formula; space group; case; method; remark; result
β-silicon nitride; -; interstitial C (C_i), charge state -2, free-carrier scattering neglected, defect concentration 1 × 10²⁰ cm⁻³, directionally averaged; PBEsol (partly with r²SCAN force constants) + T-matrix and Boltzmann transport; "the same calculation in r2SCAN missed its lab check on dopants that give free carriers; the defect's scattering is probably a little low; this method makes the pure crystal's conductivity far too high; a defect's relative effect may be much too large"; drop in κ_lat at room temperature 55 %
corundum (alumina); -; Bi substituting for Al, charge state +2, free-carrier scattering neglected, defect concentration 1 × 10²⁰ cm⁻³, directionally averaged; HSE06 (partly with r²SCAN force constants) + T-matrix and Boltzmann transport; "the same calculation in r2SCAN missed its lab check on dopants that give free carriers; the defect's scattering is probably a little low; may not be converged in the phonon mesh"; "drop in κ_lat at room temperature 36 %; 300 K thermal resistivity rise due to defects 15 m K/kW"
monoclinic hafnia; P2_1/c, No. 14; interstitial Cu (Cu_i), charge state +1, free-carrier scattering neglected, defect concentration 1 × 10²⁰ cm⁻³, directionally averaged; PBEsol (partly with r²SCAN force constants) + T-matrix and Boltzmann transport; "the same calculation in r2SCAN missed its lab check on dopants that give free carriers; the defect's scattering is probably a little low; the host's anharmonic force constants fit less well than usual"; "drop in κ_lat at room temperature 13 %; 300 K thermal resistivity rise due to defects 12 m K/kW"
aluminum nitride; -; C replacing N (CN), orientationally averaged, 1×10²⁰ cm⁻³ defects in the +5 charge state, C displaced on relaxation into an interstitial–vacancy-like pair, without phonon–carrier scattering; r²SCAN + T-matrix and Boltzmann transport; "this method missed its lab check on dopants that give free carriers; the defect's scattering is probably a little low"; "drop in κ_lat at room temperature 72 %; 300 K thermal resistivity rise due to defects 7.3 m K/kW"
cubic boron arsenide; -; interstitial Fe (Fe_i), defect conc. 1E20/cm3, q = +1, 3 unpaired e⁻, excl. free-carrier scattering; PBEsol (partly with r²SCAN force constants) + T-matrix and Boltzmann transport; "the same calculation in r2SCAN missed its lab check on dopants that give free carriers; leaves out scattering by the defect's spin or reorientation; rough, as its electronic state depends on the k-points; sensitive to a small gap between the defect's levels"; "drop in κ_lat at room temperature 89 %; 300 K thermal resistivity rise due to defects 6.7 m K/kW"
indium gallium zinc oxide; R3m, No. 160; Ce replacing Ga (CeGa), ordered host, defect charge +1, defect density 1E20/cm³, carrier scattering of phonons omitted, direction-averaged; HSE06 (partly with r²SCAN force constants) + T-matrix and Boltzmann transport; "the same calculation in r2SCAN missed its lab check on dopants that give free carriers; the defect's scattering is probably a little low; the real, disordered material conducts heat much less well; probably a little high, from the phonon mesh"; "drop in κ_lat at room temperature 20 %; 300 K thermal resistivity rise due to defects 10 m K/kW"
carbon; Fd-3m, No. 227; substitutional Cr impurity (CrC), q = -1, 1 unpaired spin, defect density 1e20 cm⁻³, without phonon-carrier scattering; HSE06 (partly with r²SCAN force constants) + T-matrix and Boltzmann transport; "the same calculation in r2SCAN missed its lab check on dopants that give free carriers; leaves out scattering by the defect's spin or reorientation; rough, as its electronic state depends on the k-points"; "drop in κ_lat at room temperature 75 %; 300 K thermal resistivity rise due to defects 1.2 m K/kW"
zinc oxide; -; B replacing O (BO), orientationally averaged, 1×10²⁰ cm⁻³ defects in the +3 charge state, B displaced on relaxation into an interstitial–vacancy-like pair, without phonon–carrier scattering; PBEsol (partly with r²SCAN force constants) + T-matrix and Boltzmann transport; "the same calculation in r2SCAN missed its lab check on dopants that give free carriers; the defect's scattering is probably a little low; from a small supercell, whose images affect the defect strongly; the force constants are rough"; "drop in κ_lat at room temperature 61 %; 300 K thermal resistivity rise due to defects 33 m K/kW"